Simulation summary

According to PBEsol, tetragonal SrSnP (100) [P4/nmm] (10.8 Å film) has a specific surface energy of 0.74 J/m2.

At the LDA level, niobium incorporated on the tungsten sublattice in a sheet of WSe2 (tungsten diselenide) (14.3% Nb) shows a vacuum work function of 5.52 eV.